low-density a-InGaZnO4 model with ρ = 5.24 g·cm⁻³, O atom (bonded to 2 Ga and 1 Zn; 3.67 Å from the defect) at interstitial H (charge +1; as a hydroxyl; nearest metals In at 2.6 Å, Zn at 2.6 Å, Ga at 2.7 Å, In at 2.8 Å and Zn at 2.8 Å) by r²SCAN (remark: not checked against measurements; a learned potential made the glass; without the cell's charged background, about 0.2 eV higher per unit of positive charge; with the core hole its sign may differ) → initial-state O 1s binding-energy shift (relative to its element's mean in the defect-free film) -0.46 eV, initial-state O 1s binding-energy shift (relative to the same atom without the defect) 0.15 eV